{"formula": "a-InZnO (In:Zn = 5:1)", "case": "O atom (of a hydroxyl; neighbours In at 2.18 Å (which has 6 O), In at 2.19 Å (5 O), In at 2.32 Å (6 O); H at 0.983 Å; 0.98 Å from the defect) at interstitial H (charge +1; as a hydroxyl; nearest metals Zn at 2.3 Å, In at 2.4 Å, In at 2.4 Å, In at 2.6 Å and In at 3.7 Å)", "xc": "r²SCAN", "remark": "such values missed their lab check; a learned potential made the glass", "C_Q (e²qQ/h) of ¹⁷O [MHz]": -4.44, "quadrupolar asymmetry": 0.56}
{"formula": "amorphous In-Ga-Zn-O (In:Ga:Zn = 2:1:3)", "case": "O atom (bonded to 1 In, 1 Ga and 1 Zn; 3.02 Å from the defect) at an O vacancy (charge 0; the missing O was bonded to 2 In and 2 Zn; nearest metals In at 1.3 Å, Zn at 2.1 Å, In at 2.4 Å, Zn at 3.1 Å and Zn at 3.1 Å)", "xc": "HSE06 on r²SCAN geometries", "remark": "such values missed their lab check; a learned potential made the glass", "C_Q (e²qQ/h) of ¹⁷O [MHz]": 5.31}
{"formula": "non-crystalline In2O3", "case": "O atom (bonded to 3 In at 2.02 to 2.12 Å) (the higher in coupling of 2 such), defect-free, quenched sample 6", "xc": "HSE06 on r²SCAN geometries", "remark": "such values missed their lab check; a learned potential made the glass", "C_Q (e²qQ/h) of ¹⁷O [MHz]": 6.40}
{"formula": "amorphous In-Ga-Zn oxide (In:Ga:Zn = 3:2:1)", "case": "O atom (bonded to 2 In and 1 Ga; 3.11 Å from the defect) at an O vacancy holding one H (charge -1; as H on metal; the missing O was bonded to 2 In and 1 Ga; nearest metals Ga at 1.7 Å, In at 1.8 Å, In at 2.2 Å, Ga at 3.1 Å and Ga at 3.4 Å)", "xc": "r²SCAN", "remark": "such values missed their lab check; a learned potential made the glass; it may ionize in a larger cell; metals trap two of the electrons, and in HSE06 such forms are almost never as stable as charge +1", "C_Q (e²qQ/h) of ¹⁷O [MHz]": 4.54, "quadrupolar asymmetry": 0.51}